First-principles data

At the r2SCAN level, ordered Mg₀.₄Zn₀.₆S₀.₄Se₀.₆ (space group Imm2, orthorhombic) (under biaxial strain of +1% in the (010) plane) shows a hole mass (harmonic mean over directions) of 0.512 m_e, an energy relative to the unstrained cell of 1.633 meV/atom and a mean in-plane stress, positive in tension of 1.145 GPa.

According to HSEsol+SOC, Ti₃TaC₃ (space group Cmcm, orthorhombic) (under biaxial strain of +0.8% in the (010) plane) has a calculated band gap of 0.00 eV.

At the r2SCAN+D3(BJ) level, C₈H₆N₂O₂Te₄ (space group P1̄, triclinic) (under biaxial strain of -2% in the (010) plane) shows a lattice constant a of 4.104 Å, a lattice constant b of 6.922 Å, a lattice constant c of 11.47 Å, a density of 3.575 g/cm³, a mean distance to the nearest neighbour of 1.365 Å and a shortest distance from H to its first shell of neighbours of 1.086 Å.

According to optB88-vdW, LaFeSi₃ (space group I4mm, tetragonal) (remark: doubtful: it includes the strain energy of another functional's geometry) has a formation energy of -0.55 eV per atom.